compound, system, functional, remark, "average O 1s XPS binding-energy shift (initial-state approximation, referenced to the same atoms without the defect) [eV]"
amorphous In-Ga oxide (In:Ga = 1:1), "16 O atoms (those within 4 Å of the defect) at an O vacancy with one H 2.1 Å away (charge -1; as H on metal; the missing O was bonded to 3 Ga; the metals nearest to the vacant site are Ga at 1.7 Å, In at 1.7 Å, Ga at 2.7 Å, Ga at 3.3 Å and Ga at 3.4 Å)", DFT (r2SCAN), "not checked against measurements; a learned potential made the glass; metals trap two of the electrons, and in HSE06 such forms are almost never as stable as charge +1; includes a lasting rearrangement of the glass; without the cell's charged background, about 0.2 eV higher per unit of positive charge", -0.07